DFT results

β-Ga$_2$O$_3$ (C2/m) containing Ce_Ga defects at 6.3×10²⁰ cm⁻³ (1.67% of all Ga sites) (periodic array of neutral dopants, site beside 6 O, at the undoped r2SCAN lattice, no spin-orbit coupling) was studied in LAK on r²SCAN geometries (remark: not checked against measurements; dopant states pin the Fermi level, so the carrier count is an estimate), where its mean energy of the second-lowest majority-spin Ce f level in the conduction band (above the valence band edge) equals 5.23 eV, its bottom of the second-lowest majority-spin Ce f level in the conduction band (above the valence band edge) equals 5.04 eV, its top of the second-lowest majority-spin Ce f level in the conduction band (above the valence band edge) equals 5.34 eV, its filling of the second-lowest majority-spin Ce f level in the conduction band equals 0.0 % and its share on Ce of the second-lowest majority-spin Ce f level in the conduction band equals 82 %.